Computed values

Compound	Symmetry	System	Method	Remark	Result
SbTaO4	Cmc21	-	PBEsol	-	heat of formation -2.27 eV atom⁻¹
monoclinic Mg2ZnSnO4	C2/m, No. 12	-	r2SCAN	-	heat of formation -1.94 eV atom⁻¹
tetragonal Nb4ZrFe5	P4/mmm, No. 123	at 6 GPa	optB88-vdW	-	total magnetic moment per atom 0.39 Bohr magnetons per atom
CO2-III	Cmce	-	HSE06+D3	doubtful: two programs disagree under rVV10	lattice parameter a 5.581 Å; unit-cell parameter b 4.971 Å
Ni3Zn2PtCu9	Cm	-	PBEsol	-	average nearest-neighbor distance at the 12-coordinate Zn site 2.572 Å
monoclinic WCo2	C2/m, No. 12	in the unit cell of TaCo2	PET-OMat-S (machine-learned potential)	-	bulk modulus 209 GPa
cubic KHgBr3	Pm-3m, No. 221	-	LDA	-	Poisson's ratio from the Hill-averaged bulk and shear moduli 0.366; longitudinal acoustic velocity (polycrystalline average) 3.068 km/s; aggregate shear-wave velocity V_S 1.409 km/s; θ_D from elastic constants 148.7 K
tetragonal In4Ga3AlSb8	P-4m2, No. 115	-	r2SCAN	-	atomic volume 32.0 Å³/atom
hexagonal NbCr6Ge6	P6/mmm, No. 191	-	PBEsol	-	calculated band gap 0.00 eV
Pb2H4O2SSe	Pc	-	rVV10	-	average electron effective mass 0.76 m_e
hexagonal Fe2Ni7	P-62m, No. 189	under biaxial strain of -2.4% in the (10-10) plane	r2SCAN	-	total magnetic moment per atom 1.15 Bohr magnetons per atom
rhombohedral Cd3Al2Se6	R3, No. 146	-	GW (G0W0@r²SCAN)	-	calculated band gap 2.74 eV